DFT results

According to r²SCAN+rVV10, the band of the C-H stretch of CH bonded to two C and Hf (5 modes per cell) at the reacting site before the step O-Hf(C5H5)(OH)2* + H2O → O-Hf(OH)3* + CpH (earlier: HfCp(NMe2)3 binds at O-H and loses NMe2 as HNMe2, then H2O replaces the grafted group's NMe2 with OH, releasing HNMe2 (twice)) on hydroxylated (101) face of α-cristobalite SiO2 with 4.9 OH nm⁻² present as single silanols (1.6 nm² supercell) (remark: not checked against measurements) has a surface-normal component of the infrared intensity per cell of 0.4 km/mol.